DFT results

Q: What does DFT-HSE06 give for C13H11CuN3O5S (P1, no. 1)?
A: The theoretical band gap is 3.52 eV.

Task: estimate the DFT-r2SCAN result for BaY2Rh9 (R-3m, no. 166).
Answer: reflectance (450 nm) 58 %, reflectance (550 nm) 67 %, reflectance (633 nm) 69 % and reflectance (650 nm) 69 %

Q: What does DFT-r2SCAN give for Sr5TaN4F2 (Amm2, no. 38)?
A: The gap slope with pressure is 17.8 meV/GPa, the theoretical gap slope with log volume is -1.19 eV, the theoretical least direct gap slope with log volume is 0.87 eV, the log moment slope with log volume is -0.04 and the hydrostatic bulk modulus is 66.9 GPa.

Q: What does r2SCAN shifted to the HSE06 gap give for Rb2GeF4 (Cmcm, no. 63)?
A: The refractive index at 589 nm (along a) is 1.53, the refractive index at 589 nm (along b) is 1.51 and the refractive index at 589 nm (along c) is 1.67.